Simulation summary

Al₃GaIr₂Zr₂ in Cm, no. 8 was studied in DFT (PBEsol), where its average DOS within approximately ±0.2 eV of the Fermi level equals 0.501 states/eV per atom.

Within r2SCAN meta-GGA, As₆In₇N in R3m, no. 160 ((0001) biaxial strain, ε∥ = +1.6%, ε⊥ = 0) is found to have an energy relative to the unstrained structure of 5.581 meV atom⁻¹ and a ⟨σ∥⟩ (tension positive) of 2.141 GPa.